First-principles data

Within r2SCAN shifted to the HSE06 gap+SOC, NaK₂I₃ (Immm) is found to have a refractive index in the long-wavelength limit of 1.76, an ε_inf of 3.11, a real part of the complex refractive index at 589 nm of 1.81, a long-wavelength refractive-index anisotropy of 0.002, an optical birefringence at 589 nm of 0.002 and an Abbe number of 25.
Within r2SCAN+rVV10 shifted to the HSE06 gap, Er₂TeSe₂ (Immm) is found to have a refractive index in the long-wavelength limit of 2.63, an ε_inf of 6.92, a real part of the complex refractive index at 589 nm of 2.94, a long-wavelength refractive-index anisotropy of 0.188, an optical birefringence at 589 nm of 0.318 and a direct absorption edge (α = 1 μm⁻¹) of 2.59 eV.
Mo₂PaZnO₈ (I-4) was studied in r2SCAN+U shifted to the HSE06 gap, where its refractive index in the long-wavelength limit equals 2.55, its ε_inf equals 6.48, its real part of the complex refractive index at 589 nm equals 2.68, its long-wavelength refractive-index anisotropy equals 0.007, its optical birefringence at 589 nm equals 0.061 and its direct absorption edge (α = 1 μm⁻¹) equals 1.69 eV.
Within r2SCAN+rVV10 shifted to the HSE06 gap, C₁₇H₁₀AgF₅N₄O₂ (P-1) is found to have a refractive index in the long-wavelength limit of 1.81, an ε_inf of 3.27, a real part of the complex refractive index at 589 nm of 1.89, a long-wavelength refractive-index anisotropy of 0.422, an optical birefringence at 589 nm of 0.507 and an Abbe number of 12.
V₂CaO₆ (C222) was studied in r2SCAN shifted to the HSE06 gap, where its refractive index in the long-wavelength limit equals 2.03, its ε_inf equals 4.12, its real part of the complex refractive index at 589 nm equals 2.10, its long-wavelength refractive-index anisotropy equals 0.080, its optical birefringence at 589 nm equals 0.087 and its Abbe number equals 22.
Within r2SCAN+rVV10 shifted to the HSE06 gap, AlPSe (P21/m) is found to have a refractive index in the long-wavelength limit of 2.46, an ε_inf of 6.07, a real part of the complex refractive index at 589 nm of 2.61, a long-wavelength refractive-index anisotropy of 0.283, an optical birefringence at 589 nm of 0.355 and a direct absorption edge (α = 1 μm⁻¹) of 2.76 eV.
VMnRbCl₆ (C2) was studied in r2SCAN+U+rVV10 shifted to the HSE06 gap, where its refractive index in the long-wavelength limit equals 1.72, its ε_inf equals 2.95, its real part of the complex refractive index at 589 nm equals 1.76, its long-wavelength refractive-index anisotropy equals 0.028, its optical birefringence at 589 nm equals 0.040 and its direct absorption edge (α = 1 μm⁻¹) equals 2.76 eV.
Within r2SCAN shifted to the HSE06 gap, SrK₄Si₃O₉ (Ama2) is found to have a refractive index in the long-wavelength limit of 1.58, an ε_inf of 2.50, a real part of the complex refractive index at 589 nm of 1.59, a long-wavelength refractive-index anisotropy of 0.005, an optical birefringence at 589 nm of 0.005 and an Abbe number of 68.